First-principles data

Zn₃Se₂Te [P3m1], Br-for-Se substitution (site 1 of 2), substitution level 1/8 | HSE06 hybrid DFT (remark: doubtful: it includes the strain energy of another functional's geometry) | substitution energy 1.67 eV
Nb6IrNi [Pm-3], Ag substituting for Ir, 1 in 4 | r2SCAN meta-GGA | lattice parameter along the a axis 5.120 Å | ⟨d⟩ from the doped site to its 12 NNs 2.902 Å | change in average atomic volume 0.652 %
Sr2Mg6Sn3 [P31m], neutral Sn-on-Mg antisite (10-fold site), 33-atom cell, from the pure elements | r2SCAN meta-GGA | E_f -0.40 eV
BaPbTi₂O₆ [Pmm2] | evGW0@r2SCAN | theoretical band gap 4.46 eV
CaRhGe₃ [I4mm], Zr-for-Ca substitution, substitution level 1/5 | rMS-RPBEl | density of states within about 0.4 eV of the Fermi energy 0.316 states/eV per atom
RuIr₃ [P4/mmm], neutral Ru vacancy defect, 32-site supercell | LDA (VWN) | density of states within about 0.4 eV of the Fermi energy 0.975 states/eV per atom
(100)-oriented Y₂IrNiAl surface [Imm2], 4.1 Å thick | r2SCAN meta-GGA | mean NN distance 2.508 Å | slab thickness between the outermost nuclei 2.707 Å | minimum atomic pair distance r_min 2.303 Å
MgAl₂O₄ spinel, Cu-for-Al substitution, substitution level 1/16 | r2SCAN meta-GGA | net spin magnetic moment per cell 1.999 μB | largest atomic spin magnetic moment 0.956 μB